O12 Te3 W1 in P-1, (001)-oriented surface
functional: the study of adsorption in HSE06 (starting from r2SCAN's structures)
HSE06 adsorption energy of OH: 1.92 eV

LaScO3 in R-3c, (10-14) surface
functional: the study of adsorption in HSE06 (starting from r2SCAN's structures)
HSE06 adsorption energy of OH: 1.29 eV

Hf1 O6 V2 in C2/m, (001)-oriented surface
functional: the study of adsorption in HSE06 (starting from r2SCAN's structures)
HSE06 adsorption energy of OH: 0.10 eV

Ge2 O7 Sm2 in C2/m, (110)-oriented surface
functional: the study of adsorption in HSE06 (starting from r2SCAN's structures)
HSE06 adsorption energy of OH: 2.05 eV

Mg11 Mn2 O13 in Immm, (011)-oriented surface
functional: the study of adsorption in HSE06 (starting from r2SCAN's structures)
remark: on one of two sides that nearly tie
HSE06 adsorption energy of OH: -0.75 eV

Ba1 Ge1 O3 in P2_12_12_1, (001)-oriented surface
functional: the study of adsorption in HSE06 (starting from r2SCAN's structures)
HSE06 adsorption energy of OH: 2.20 eV

LaAsO3 in P21/m, (10-1) surface
functional: the study of adsorption in HSE06 (starting from r2SCAN's structures)
HSE06 adsorption energy of OH: 1.43 eV

H1 N2 Ti3 in P-3m1, (10-12)-oriented surface
functional: the study of adsorption in HSE06 (starting from r2SCAN's structures)
HSE06 adsorption energy of OH: -1.85 eV
HSE06 adsorption energy of Cl: -2.40 eV
atomic chlorine adsorption energy minus OH adsorption energy with the HSE06 hybrid functional: -0.556 eV